We ran r²SCAN with HSE06 band edges on Cu on La's site in LaCuSe2 (P21/c) and found that its number of singly occupied orbitals in the 0 charge state is 0.00, its number of singly occupied orbitals in the -1 charge state is 1 and its number of singly occupied orbitals in the -2 charge state is 0.00.
We ran r²SCAN with HSE06 band edges on Eu on Hg's site in CuHg2BS4 (I-4) (site 2c at 0 0.5 0.25) (remark: further charges may be stable) and found that its number of singly occupied orbitals in the 0 charge state is 7.
We ran r²SCAN with HSE06 band edges on Zr on the La site (Zr_La) in tetragonal LaCuOSe (lanthanum copper oxyselenide) (P4/nmm) (remark: further charges may be stable) and found that its number of singly occupied orbitals in the +1 charge state is 0.00 and its number of singly occupied orbitals in the 0 charge state is 1.
When a F vacancy (V_F) in triclinic BaSb2F12 (barium hexafluoroantimonate) (P-1) (site 2i at 0.46 0.78 0.09) is calculated with r²SCAN+rVV10 with HSE06 band edges (remark: further charges may be stable), the number of singly occupied orbitals in the +1 charge state is 0.00, the number of singly occupied orbitals in the 0 charge state is 1 and the number of singly occupied orbitals in the -1 charge state is 0.00.